Simulation summary

Within r2SCAN meta-GGA, dissolved Ca in TaN in P6̄m2 (chemical potentials bounded by the elemental phases or spontaneous vacancy formation, competing compounds not considered) (remark: this method missed its lab check; a structure wasn't relaxed in its final electronic state; this route is in doubt) is found to have an equilibrium activation energy of diffusion by Ta vacancies, from its most stable site (Ta-rich) of 6.66 eV and an equilibrium activation energy of diffusion by Ta vacancies, from its most stable site (N-rich) of 4.00 eV. Within r2SCAN meta-GGA, dissolved La in Ta₂C in P3̄m1 (chemical potentials bounded by the elemental phases or spontaneous vacancy formation, competing compounds not considered) (remark: this method missed its lab check) is found to have an equilibrium activation energy of diffusion by Ta vacancies, from its most stable site (Ta-rich) of 7.52 eV and an equilibrium activation energy of diffusion by Ta vacancies, from its most stable site (C-rich) of 6.42 eV.